First-principles data

When a neutral iridium monovacancy (next to 4 Co and 8 Ir) in Ir3Co (Pmmm) (periodic cell with 32 atoms) is calculated with PBEsol+DMFT, the highest long-lived on-site d-electron moment in the paramagnetic (PM) phase is 0.593 μB and the largest instantaneous d-electron local moment is 1.615 μB.
We ran PBEsol+DMFT on gallium on the aluminum site in PdNi4AlP (P4/mmm) (site fraction 1/4) and found that its highest long-lived on-site d-electron moment in the paramagnetic (PM) phase is 0.024 μB and its largest instantaneous d-electron local moment is 0.985 μB.
When tantalum on the zirconium site in ZrNb2CN2 (P-3m1) (site fraction 1/4) is calculated with PBEsol+DMFT, the highest long-lived on-site d-electron moment in the paramagnetic (PM) phase is 0.032 μB and the largest instantaneous d-electron local moment is 1.645 μB.
We ran PBEsol+DMFT on lead on the arsenic site in BaRu2AsP (I4mm) (site fraction 1/5) and found that its highest long-lived on-site d-electron moment in the paramagnetic (PM) phase is 0.067 μB and its largest instantaneous d-electron local moment is 1.451 μB.
When aluminum on the indium site (site 1 of 2) in MnPt12In3 (P4/mmm) (site fraction 1/6) is calculated with PBEsol+DMFT, the highest long-lived on-site d-electron moment in the paramagnetic (PM) phase is 3.907 μB and the largest instantaneous d-electron local moment is 4.016 μB.
We ran PBEsol+DMFT on the Hf2CoSn(100) surface (P21/m) (film 16.3 angstroms in thickness) and found that its highest long-lived on-site d-electron moment in the paramagnetic (PM) phase is 0.123 μB, its largest instantaneous d-electron local moment is 1.442 μB and its quasiparticle mass enhancement is 1.073.
When MgNbCo2 (Fm-3m) is calculated with PBEsol+DMFT, the highest long-lived on-site d-electron moment in the paramagnetic (PM) phase is 0.434 μB, the largest instantaneous d-electron local moment is 1.759 μB and the quasiparticle mass enhancement is 1.782.
When a neutral O vacancy (site 4 of 6) in RbMnO2 (P-1) (24-atom cell) is calculated with PBEsol+DMFT (remark: not the ground state), the highest long-lived on-site d-electron moment in the paramagnetic (PM) phase is 4.679 μB and the largest instantaneous d-electron local moment is 4.715 μB.
We ran PBEsol+DMFT on Fe4Co4Ni5 (I4/m) and found that its highest long-lived on-site d-electron moment in the paramagnetic (PM) phase is 2.104 μB and its largest instantaneous d-electron local moment is 2.515 μB.
We ran PBEsol+DMFT on gallium on the silicon site (next to 9 Ir and 1 Ni) in Ir3NiSi2 (Pmc21) (site fraction 1/8) and found that its highest long-lived on-site d-electron moment in the paramagnetic (PM) phase is 0.116 μB and its largest instantaneous d-electron local moment is 1.008 μB.
We ran PBEsol+DMFT on Ni substituting for Cd in cinnabar CdTe (P3121) (8.33% Ni) and found that its highest long-lived on-site d-electron moment in the paramagnetic (PM) phase is 0.923 μB and its largest instantaneous d-electron local moment is 1.075 μB.
When Hf4CoZn (P4/mmm) is calculated with PBEsol+DMFT, the highest long-lived on-site d-electron moment in the paramagnetic (PM) phase is 0.476 μB, the largest instantaneous d-electron local moment is 1.491 μB and the quasiparticle mass enhancement is 1.418.
We ran PBEsol+DMFT on PdF4 (palladium tetrafluoride) (Cmce) and found that its highest long-lived on-site d-electron moment in the paramagnetic (PM) phase is 0.000 μB and its largest instantaneous d-electron local moment is 1.031 μB.
We ran PBEsol+DMFT on Ni2Al3 (I4/mmm) and found that its highest long-lived on-site d-electron moment in the paramagnetic (PM) phase is 0.033 μB, its largest instantaneous d-electron local moment is 0.928 μB and its quasiparticle mass enhancement is 1.105.
When Fe4Co3Ni (Pmmm) is calculated with PBEsol+DMFT, the highest long-lived on-site d-electron moment in the paramagnetic (PM) phase is 2.428 μB and the largest instantaneous d-electron local moment is 2.684 μB.
When a neutral oxygen monovacancy (next to 2 Ge) in melilite-type Sr2CoGe2O7 (periodic cell with 48 atoms) is calculated with PBEsol+DMFT, the highest long-lived on-site d-electron moment in the paramagnetic (PM) phase is 2.872 μB and the largest instantaneous d-electron local moment is 2.895 μB.